Calculated properties

Crystal  Symmetry  Case  Functional  Remark  Result
quartz (silica)  P3221, trigonal  interstitial Pt, charge -1, spin 1/2, about C1 symmetry, nucleus: O with 2 Si at 1.61 to 1.64 Å, 3.12 Å from the atom with the most spin  DFT-HSE06  this charge is never the stable one  ¹⁷O hyperfine coupling (A_xx + A_yy + A_zz)/3 -37.3 MHz; A_dip(¹⁷O) (A∥ = A_iso + 2A_dip) -2.71 MHz; ¹⁷O quadrupolar coupling constant C_Q -5.51 MHz; asymmetry parameter η 0.22; ∫(ρ↑ − ρ↓) dV over the atom's Voronoi cell 0.040 electrons; PAW-sphere s spin population of the atom 0.004 electrons
InGaZnO4  P2/m  Re on Ga's site, Ga and Zn ordered in rows, charge +3, spin 1/2, about Cs symmetry, nucleus: O with 1 Re at 1.81 Å and 2 Zn at 2.11 to 2.12 Å, 1.81 Å from the atom with the most spin  DD-PBE0 on HSE06 geometries  -  ¹⁷O hyperfine coupling (A_xx + A_yy + A_zz)/3 -9.88 MHz; A_dip(¹⁷O) (A∥ = A_iso + 2A_dip) -21.9 MHz; ¹⁷O quadrupolar coupling constant C_Q 6.19 MHz; ∫(ρ↑ − ρ↓) dV over the atom's Voronoi cell 0.116 electrons
alpha-aluminum oxide  R-3c, rhombohedral  O interstitial neighboring an O interstitial, charge -1, spin 1/2, about C1 symmetry, nucleus: O with 1 O at 1.40 Å and 3 Al at 1.81 to 2.24 Å, part of the defect, 2.28 Å from the atom with the most spin  DD-PBE0 on HSE06 geometries  this charge is never the stable one  ¹⁷O hyperfine coupling (A_xx + A_yy + A_zz)/3 15.5 MHz; A_dip(¹⁷O) (A∥ = A_iso + 2A_dip) -1.17 MHz; ¹⁷O quadrupolar coupling constant C_Q -17.9 MHz; ∫(ρ↑ − ρ↓) dV over the atom's Voronoi cell 0.001 electrons
monoclinic HfO2  P21/c  interstitial Mo, charge +3, spin 1/2, about C1 symmetry, nucleus: O with 1 Mo at 2.04 Å and 3 Hf at 2.17 to 2.18 Å, 2.04 Å from the atom with the most spin  PBEsol on HSE06 geometries  -  ¹⁷O hyperfine coupling (A_xx + A_yy + A_zz)/3 0.12 MHz; A_dip(¹⁷O) (A∥ = A_iso + 2A_dip) -8.05 MHz; ¹⁷O quadrupolar coupling constant C_Q 3.00 MHz; ∫(ρ↑ − ρ↓) dV over the atom's Voronoi cell 0.060 electrons
ordered Hf0.5Zr0.5O2  Pc, monoclinic  Sb substituting for Hf, polar orthorhombic phase, Hf and Zr in alternate (001) planes, charge -2, spin 1/2, about C1 symmetry, nucleus: O with 2 Zr at 2.04 to 2.18 Å and 1 Sb at 2.09 Å, 4.76 Å from the atom with the most spin  DFT-HSE06  this charge is never the stable one; a lower, rearranged state exists  ¹⁷O hyperfine coupling (A_xx + A_yy + A_zz)/3 -14.6 MHz; A_dip(¹⁷O) (A∥ = A_iso + 2A_dip) -1.46 MHz; ¹⁷O quadrupolar coupling constant C_Q -3.42 MHz; asymmetry parameter η 0.71; ∫(ρ↑ − ρ↓) dV over the atom's Voronoi cell 0.011 electrons; PAW-sphere s spin population of the atom 0.002 electrons